First-principles data

Within HSE06 ΔSCF on r2SCAN+rVV10 geometries, a surface O atom (bonded to 2 Si, and to Hf of the adsorbate; 1.0 Å below the adsorbate-free surface's top heavy atom; one of 2 alike) beside intact adsorbed HfF4 on dried amorphous SiO2 substrate with exposed, strained silicon sites and 1.4 × 10¹⁴ free OH groups per cm² (at a coverage of 0.69/nm²) (remark: its lab check passed, but had no case like this; one small patch, and a learned potential made the glass; the surface is metastable, as it has a lower form; partly dissociated, with a bond stretched by over 18%; at best metastable, as a reacted form is lower) is found to have an EB(O 1s) (adsorbate-free surface E_vac = 0, calibrated to one experimental line) of 537.89 eV and an O 1s BE shift from the substrate signal of -0.27 eV. Within PBEsol ΔSCF on r2SCAN+rVV10 geometries, an O atom (bonded to H and C, and to Si of the surface) of intact adsorbed EtOH on bare CoSi2(111), ending in a Si-Co-Si trilayer (coverage 0.91 per nm²) (remark: its lab check passed, but had no case like this) is found to have an O 1s binding energy (referenced to the Fermi level, calibrated to one measured line) of 534.14 eV. An O atom (bonded to 1 Ti at 1.78 Å and 1 Zr at 2.04 Å with an angle of 149°; 2.0 Å from the defect's centre; 2.0 Å into the monoclinic ZrO2(010) from the electrode's outer plane) at a Ti vacancy (in the electrode's outer plane) in a stack of monoclinic ZrO2(010) between TiN(001) electrodes with 5.5 more O per nm² was studied in PBEsol ΔSCF on r2SCAN geometries (remark: atoms' shifts narrowly missed their lab check; one small model of the interface; includes a wider rearrangement of the stack; atoms move off their sites; the oxide's binding energies are probably too high), where its O 1s binding energy relative to the Fermi level, calibrated to one measured line equals 530.25 eV. A surface O atom (bonded to H and Hf, and to Hf of the adsorbate; level with the adsorbate-free surface's top heavy atom; one of 2 alike) beside reacted Hf(NMe2)4 (turned into C8H25HfN4 (with H from the slab, on Hf and O)) on amorphous HfO2 with 6.7 OH groups/nm² (at a coverage of 0.84/nm²) was studied in r2SCAN ΔSCF on r2SCAN+rVV10 geometries (remark: its lab check passed, but had no case like this; one small patch, and a learned potential made the glass; other products may be lower), where its EB(O 1s) (adsorbate-free surface E_vac = 0, calibrated to one experimental line) equals 536.29 eV, its O 1s BE shift from the substrate signal equals 1.94 eV, its initial-state contribution to the substrate-referenced oxygen 1s binding-energy shift equals 0.95 eV and its final-state relaxation term in BE(O 1s) − BE(substrate O 1s) equals 0.99 eV.